First-principles data

PET-OMat-S (machine-learned potential) run on tetragonal HfN2Zr [P4/mmm] finished: formation enthalpy = -1.81 eV/atom
MACE-MPA-0 (machine-learned potential) run on tetragonal PbSe5Sn4 [I4/mmm] finished: B_0 = 47 GPa
HSE06+D3(BJ) run on trigonal As2GaIn [P3m1], (11-20) surface, 8.4 Å film finished: E_vac − E_VBM = 5.50 eV
rSCAN run on rhombohedral Br6PbTi [R3], two-dimensional (2D) nanosheet, 2 layers finished: calculated E_g^dir = 1.614 eV
GGA-PBEsol run on Heusler MnNi2Sb finished: DOS within ~0.2 eV of E_F = 0.541 states/eV per atom, ⟨v_F⟩ = 4.616 10⁵ m/s, spin polarisation in the vicinity of the Fermi level = -8.26 %, largest local magnetic moment (spin contribution) = 3.373 Bohr magnetons
HSE06@PBE run on MgCdSn2Si4O12 [C2] finished: calculated band gap E_g = 4.42 eV
GGA-PBE run on monoclinic AlN4Sc3 [C2/m], neutral nitrogen vacancy (V_N) (next to 1 Al and 5 Sc), 32-atom cell, from the pure elements (remark: doubtful: it includes the strain energy of another functional's geometry) finished: defect formation energy = 3.85 eV
vdW-DF-cx run on AlB2-type magnesium diboride, (11-20) surface, 6.1 Å film finished: DOS within ~0.2 eV of E_F = 0.292 states/eV per atom
DFT-LDA run on InGa2Al2As5 [R3m] finished: C33 = 141.9 GPa, C44 = 34.19 GPa
GGA-PBEsol run on gallium(III) phosphide, (110) surface, 9.6 Å film finished: average nearest-neighbor distance = 2.334 Å, film thickness (nucleus to nucleus) = 8.096 Å, min. internuclear distance = 2.316 Å
GGA-PBE run on tetragonal Ge2N4Si [I-42d], aluminum-on-germanium substitution (Al_Ge), 1 in 8 finished: calculated largest eigenvalue gap in the neighborhood of the Fermi level = 2.608 eV, calculated gap between the highest occupied and lowest unoccupied levels = 0.000 eV
HSE run on β-cristobalite silicon dioxide [I-42d], under +1% of biaxial strain in the (001) plane finished: calculated largest eigenvalue gap in the neighborhood of the Fermi level = 7.422 eV, calculated gap between the highest occupied and lowest unoccupied levels = 7.422 eV; vs measured: unstrained SiO2 (amorphous, fused silica): band gap 9.0 eV (298 K)
GGA-PBEsol run on SrCaCu2Sb2 [P-3m1], Pb substituting for Cu, 1 in 8 finished: DOS within ~0.4 eV of E_F = 0.211 states/eV per atom
GGA-PBEsol run on TiTa3Al2C2 [P3m1], Ge substituting for C (next to 6 Ta), 1 in 8 finished: ΔE_sub = 5.17 eV
DFT-LDA run on hexagonal nickel(II) telluride, (10-10) surface, 10.3 Å film (remark: doubtful: it includes the strain energy of another functional's geometry) finished: surface energy γ = 0.82 J/m2
LAK run on rhombohedral Hf3N4Ti3 [R32], neutral interstitial titanium (Ti_i), 40-atom cell finished: DOS within ~0.4 eV of E_F = 0.388 states/eV per atom